DFT results

ωB97M-V/SMD//B3LYP-D4 with 12 explicit outer waters gives the solution equilibrium [Ga(H2O)6]^3+ + C2H4NO2^- <=> [Ga(C2H4NO2)(H2O)4]^2+ + 2 H2O with water as the solvent (ligand, in any protonation state: acetohydroxamate) (remark: this method missed its lab check; the method's mean absolute error on like measurements is 1.8 log units) a common logarithm of the equilibrium binding constant at 25 °C of 12.2 and a ΔG°_rxn(25 °C) of -69.4 kJ/mol.
PBE0-D3(BJ)/SMD//B3LYP-D4 with 12 explicit outer waters gives the conversion of aqueous [Zn(H2O)6]²⁺ to [Zn(NO3)(H2O)5]⁺ by uptake of NO3⁻ and loss of H2O (ligand, in any protonation state: nitrate) (remark: the same calculation in ωB97M-V/SMD missed its lab check; the method's mean absolute error on like measurements is 2.2 log units) a common logarithm of the equilibrium binding constant at 25 °C of 1.1.
DLPNO-CCSD(T)/CBS//B3LYP-D4 plus ωB97M-V/SMD solvation with no outer waters predicts that the reaction of [Co(H2O)6]³⁺ with C2H2N3⁻ in water to give [Co(C2H3N3)(OH)(H2O)4]²⁺ and H2O (ligand, in any protonation state: 1,2,4-triazole) (remark: the same calculation in ωB97M-V/SMD missed its lab check; the method's mean absolute error on like measurements is 9.5 log units) has a common logarithm of the equilibrium binding constant at 25 °C of 29.1.
PBE0-D3(BJ)/SMD//B3LYP-D4 with no outer waters gives the solution equilibrium [In(H2O)6]^3+ + C2H4NO2^- <=> [In(C2H4NO2)(H2O)4]^2+ + 2 H2O with water as the solvent (ligand, in any protonation state: glycinate) (remark: the same calculation in ωB97M-V/SMD missed its lab check; the method's mean absolute error on like measurements is 8.8 log units) a common logarithm of the equilibrium binding constant at 25 °C of 20.7.
PBE0-D3(BJ)/SMD//B3LYP-D4 with no outer waters predicts that the stepwise complex formation [CoCl4(H2O)2]⁻ + Cl⁻ ⇌ [CoCl5(H2O)]²⁻ + H2O in water (remark: the same calculation in ωB97M-V/SMD missed its lab check; the method's mean absolute error on like measurements is 8.8 log units; a closed shell was kept, though an open one is lower; a structure keeps a stray imaginary mode; a species may have a lower form) has a common logarithm of the equilibrium binding constant at 25 °C of -0.8.
PBE0-D3(BJ)/SMD//B3LYP-D4 with no outer waters predicts that the aqueous equilibrium [Co(HO2)2(H2O)3] + HO2⁻ ⇌ [Co(HO2)3(H2O)3]⁻ (ligand, in any protonation state: peroxide) (remark: the same calculation in ωB97M-V/SMD missed its lab check; the method's mean absolute error on like measurements is 8.8 log units) has a common logarithm of the equilibrium binding constant at 25 °C of 4.8.
PBE0-D3(BJ)/SMD//B3LYP-D4 with no outer waters gives the aqueous-phase ligand substitution [Fe(H2O)6]²⁺ + C4H4O6²⁻ → [Fe(C4H4O6)(H2O)3] + 3 H2O (ligand, in any protonation state: L-tartrate) (remark: the same calculation in ωB97M-V/SMD missed its lab check; the method's mean absolute error on like measurements is 8.8 log units) a common logarithm of the equilibrium binding constant at 25 °C of 10.2.
PBE0-D3(BJ)/SMD//B3LYP-D4 with no outer waters predicts that the substitution of Cl⁻ for H2O in [AuCl2(H2O)2]⁺ to form [AuCl3(H2O)] in aqueous solution (remark: the same calculation in ωB97M-V/SMD missed its lab check; the method's mean absolute error on like measurements is 8.8 log units) has a common logarithm of the equilibrium binding constant at 25 °C of 20.3.